Computed values

When La2Lu2OSi2 [No. 139] is calculated with HSE12s, the atomic volume is 23.2 Å3/atom. We ran GGA-PBEsol on AuCsHgSeTe [No. 51] (periodic 2/2 multilayer) and found that its atomic volume is 33.2 Å3/atom. We ran MS2 on Mn2CoAl [F-43m] and found that its atomic volume is 12.8 Å3/atom. When tantalum molybdenum ruthenium silicide (TaMoRu2Si2) [No. 25] (periodic 2/2 multilayer) is calculated with r²SCAN, the atomic volume is 14.3 Å3/atom.